Calculated properties

HSE06 gives ZnInGaO4 (R3m) (ordered model) a Ga–O distance to the 3 nearest O neighbors of 1.91 Å, a stretching force constant between gallium and each of its 3 nearest oxygen atoms of 7.0 eV/Å², a 4th to 5th shortest Ga–O interatomic distance of 1.96 Å and a k_stretch(Ga–O) for the 4th–5th nearest O of 4.8 eV/Å².
LAK on r2SCAN geometries gives a Zn atom (bonded to 4 O at 1.90 to 2.02 Å) in amorphous In-Ga-Zn oxide (In:Ga:Zn = 3:1:2) (defect-free, quenched sample 2) (remark: such values missed their lab check; a learned potential made the glass; the sign means little, as η is near 1) an electric quadrupole interaction constant C_Q(⁶⁷Zn) of -14.9 MHz.
optB88-vdW//rev-vdW-DF2 predicts that the reaction Al(C2H5)2* + TiCpCl3* → Al(C2H5)2Cl* + TiCpCl2* on Al-terminated Al3Ti(110) (remark: this method puts whole depositions too far uphill) has a reaction energy with each species adsorbed separately of -0.79 eV.
r2SCAN+rVV10 predicts that single Na atom on freestanding graphene with a V3 defect (in its adsorbed configuration) (remark: this method missed its lab check) has a perpendicular distance from the mid-plane of the sheet of 1.75 Å.